ordered Cd0.5Hg0.25Zn0.25S (Pm, #6) by r2SCAN meta-GGA => formation enthalpy -0.67 eV atom⁻¹
ordered Cd0.2Hg0.8Se0.4Te0.6 (C2/m, #12) by TPSS (remark: doubtful: it includes the strain energy of another functional's geometry) => formation enthalpy -0.10 eV atom⁻¹
Zr2V2PtSe10 (P3m1) by rev-vdW-DF2 => formation enthalpy -0.86 eV atom⁻¹
C5H10N2S2 (C2/c, #15) by DFT (PBEsol) (remark: doubtful: it includes the strain energy of another functional's geometry) => formation enthalpy -0.10 eV atom⁻¹
ordered Ta0.5Nb0.5Al3 (Cmmm, #65) by LAK (remark: doubtful: it includes the strain energy of another functional's geometry) => formation enthalpy -0.44 eV atom⁻¹
Sc2Ga3 (Immm, #71) by optPBE-vdW (remark: doubtful: it includes the strain energy of another functional's geometry) => formation enthalpy -0.50 eV atom⁻¹
Zr2AlO (P6_3/mmc, #194) by GAM => formation enthalpy -1.14 eV atom⁻¹
Cr4WC4N (R-3m, #166) by DFT-LDA (remark: doubtful: it includes the strain energy of another functional's geometry) => formation enthalpy -0.03 eV atom⁻¹
TiNi (R-3m, #166) by r2SCAN+rVV10 => formation enthalpy -0.07 eV atom⁻¹ [observed: TiNi (CsCl type, Pm-3m): formation enthalpy = -15.9 kcal/mol (298 K)]
NaLi2MoF6 (R-3, #148) by WC => formation enthalpy -2.82 eV atom⁻¹
Hf2TiSiO8 (P2/m, #10) by MS1 (remark: doubtful: it includes the strain energy of another functional's geometry) => formation enthalpy -3.20 eV atom⁻¹
InSnO3 (P-31m) by PBEsol+D3 (remark: doubtful: it includes the strain energy of another functional's geometry) => formation enthalpy -1.49 eV atom⁻¹
KAgC2 (P4_2/mmc, #131) by HSE06 hybrid DFT => formation enthalpy 0.36 eV atom⁻¹
Zr3RhFe2Al3 (P-62m, #189) by optB86b-vdW (remark: doubtful: it includes the strain energy of another functional's geometry) => formation enthalpy -0.58 eV atom⁻¹
Y4Hf3Si3O18 (Cm, #8) by HSE06 hybrid DFT (remark: doubtful: it includes the strain energy of another functional's geometry) => formation enthalpy -3.35 eV atom⁻¹
MoZr2TiN2 (Amm2, #38) by mBEEF => formation enthalpy -1.09 eV atom⁻¹
CoCu3Al (I4mm, #107) by SevenNet-l3i5 (machine-learned potential) (remark: doubtful: it relaxed to a cell whose proportions differ from the given one's by over 8%) => formation enthalpy 0.00 eV atom⁻¹
ordered YSe0.25S0.75 (Cmmm, #65) by DFT (PBEsol) => formation enthalpy -2.09 eV atom⁻¹
Y2SnN (P6_3/mmc, #194) by PET-MAD-S 1.6 (machine-learned potential) => formation enthalpy -1.33 eV atom⁻¹
KTl3I4 (Cmmm) by HSE06 hybrid DFT => formation enthalpy -1.02 eV atom⁻¹
TiN (P63/mmc) by RPA@PBEsol (remark: doubtful: it includes the strain energy of another functional's geometry) => formation enthalpy -1.51 eV atom⁻¹ [observed: TiN (rock-salt, Fm-3m): formation enthalpy = -332.2 kJ/mol, or -1.722 eV/atom (298 K)]
Cu3Pb (I4/mmm, #139) by MS-B86bl (remark: doubtful: it includes the strain energy of another functional's geometry) => formation enthalpy 0.24 eV atom⁻¹
Mo2ZnC (R-3m, #166) by r2SCAN meta-GGA => formation enthalpy 0.02 eV atom⁻¹
PdCu2F5 (C2/m, #12) by r2SCAN meta-GGA (remark: doubtful: it includes the strain energy of another functional's geometry) => formation enthalpy -1.27 eV atom⁻¹
Fe3Pt4Al (Pmmm, #47) by DFT (PBEsol) => formation enthalpy -0.41 eV atom⁻¹
Ti3TaC2N2 (R-3m, #166) by PET-OMAD-S (machine-learned potential) => formation enthalpy -1.42 eV atom⁻¹
VW3S3Se5 (P3m1, #156) by r2SCAN+D3(BJ) => formation enthalpy -0.77 eV atom⁻¹
Ca5Bi2O2 (P4/mmm) by r2SCAN meta-GGA => formation enthalpy -2.01 eV atom⁻¹
AuAsTe (C2/c, #15) by PET-OMAD-S (machine-learned potential) (remark: doubtful: it relaxed to a cell whose proportions differ from the given one's by over 8%) => formation enthalpy -0.04 eV atom⁻¹
C8H6Br4 (P-1, #2) by SevenNet-0+D3(BJ) (machine-learned potential) => formation enthalpy -0.15 eV atom⁻¹
Mg2TaN3 (C2/m, #12) by DFT (PBEsol) => formation enthalpy -1.21 eV atom⁻¹
Sn4Ge2Se3Te3 (P2/m) by DFT (PBEsol) => formation enthalpy -0.28 eV atom⁻¹